{"compound": "cubic MnCo₂Al", "space_group": "Fm-3m", "method": "MACE-MPA-0 (machine-learned potential)", "atomic volume [A^3/atom]": 11.7}
{"compound": "tetragonal Ca₂NbO₄", "space_group": "I4/mmm", "method": "MACE-MPA-0 (machine-learned potential)", "E_f [eV atom⁻¹]": -2.87}